Ca2ZrSnO6 [P4/mmm] | WC (remark: doubtful: it includes the strain energy of another functional's geometry) | formation energy: -2.7 eV per atom
Ti2Al3C4 [P63/mmc, #194] | MACE-MPA-0 (machine-learned potential) | formation energy: -0.4 eV per atom
TaSiC2 [P3m1, #156] | PET-MAD-S 1.6 (machine-learned potential) | formation energy: -0.1 eV per atom
Zn3PAs [Cmme, #67] | AM05 | formation energy: 0.2 eV per atom
MgSnO2 [P4mm, #99] | MACE-MPA-0 (machine-learned potential) (remark: doubtful: it includes the strain energy of another functional's geometry) | formation energy: -1.9 eV per atom
titanium orthosilicate [Pmc21, #26] | PBEsol | formation energy: -2.9 eV per atom
ordered In0.5Ga0.5P0.5As0.5 [P3m1, #156] | PBEsol | formation energy: -0.3 eV per atom
ZnCTe2 [R3m, #160] | rev-vdW-DF2 | formation energy: 0.7 eV per atom